Formula & Symmetry & System & Method & Result \\
\hline
Ga4NPAs2 & Amm2 & Sb substituting for As, 1 in 8 & r²SCAN & lattice constant a 3.801 Å; lattice constant b 7.561 Å; lattice constant c 10.75 Å; mean distance from the doped site to its 4 nearest neighbours 2.557 Å; change in volume per atom 1.734 % \\
In2Al3PAs4 & P1, no. 1 & neutral interstitial As, 30-atom supercell & AM05 & theoretical widest gap near the Fermi level 0.211 eV; theoretical gap between filled and empty levels 0.000 eV \\
(0 1 0)-oriented Ga2Al3AsSb4 surface & Cm, no. 8 & 8.6 Å slab & sX-LDA & theoretical band gap 1.15 eV \\
CuZn2Al & - & (100) film, film thickness ~9 Å, plane indexed on the ordered lattice & LDA & work function 4.63 eV \\